Ru4GeSi3 [R3] by MACE-MPA-0 (machine-learned potential) -> volume 14 Å³ per atom
InBP$_2$ [No. 115], +3% biaxial strain in the (001) plane, other dimensions held by PBE -> mean distance to the nearest neighbour 2.235 Å, shortest distance from In to its first shell of neighbours 2.534 Å, longest distance from In to its first shell of neighbours 2.534 Å
TaNbS5 [Pmn21] by SevenNet-l3i5 (machine-learned potential) (remark: doubtful: it relaxed to a cell whose proportions differ from the given one's by over 8%) -> volume 33 Å³ per atom
AgBiGe$_2$P$_4$ [No. 82] by PBE -> density 5.043 g/cm³, mean distance to the nearest neighbour 2.445 Å, lattice constant a 5.999 Å, lattice constant c 10.72 Å, mean distance from the Ag site to its 4 nearest neighbours 2.536 Å